With PBEsol, we obtain for perovskite (SrZrO3)_8 containing 1 Sr-site La and 1 O-site N (cell relaxed to zero stress, most favorable configuration found, in space group Pm) (remark: not checked against measurements) a wavenumber of the lowest-lying optic mode at the Brillouin-zone centre (40-atom cell, no LO–TO splitting) of 62 cm-1 and a frequency of the highest zone-center optical mode (40 atoms per cell, no LO/TO splitting) of 794 cm-1.

Calculations on perovskite (SrTiO3)_8 containing 1 Sr-site Ca and 1 Ti-site Hf (single SQS, zero stress, space group P1) with PBEsol (remark: not checked against measurements) yield a wavenumber of the lowest-lying optic mode at the Brillouin-zone centre (40-atom cell, no LO–TO splitting) of 48 cm-1 and a frequency of the highest zone-center optical mode (40 atoms per cell, no LO/TO splitting) of 830 cm-1.

With PBEsol, we obtain for anatase TiO2 with 1 Y for Ti and 1 interstitial Li in 16 formula units (lowest arrangement found, stress-free, space group P1) (remark: not checked against measurements) a wavenumber of the lowest-lying optic mode at the Brillouin-zone centre (49-atom cell, no LO–TO splitting) of 68 cm-1 and a frequency of the highest zone-center optical mode (49 atoms per cell, no LO/TO splitting) of 837 cm-1.

With PBEsol, we obtain for CaTiO3 perovskite with 2 Gd on Ca sites and 1 calcium vacancy per 8 f.u. (cell relaxed to zero stress, most favorable configuration found, in space group Pm) (remark: not checked against measurements) a wavenumber of the lowest-lying optic mode at the Brillouin-zone centre (39-atom cell, no LO–TO splitting) of 80 cm-1 and a frequency of the highest zone-center optical mode (39 atoms per cell, no LO/TO splitting) of 810 cm-1.

With PBEsol, we obtain for perovskite (BaTiO3)_8 containing 1 Ti-site Zn and 2 Ba-site La (lowest-energy configuration found, relaxed to zero stress, space group Cm) (remark: not checked against measurements) a wavenumber of the lowest-lying optic mode at the Brillouin-zone centre (40-atom cell, no LO–TO splitting) of 59 cm-1 and a frequency of the highest zone-center optical mode (40 atoms per cell, no LO/TO splitting) of 783 cm-1.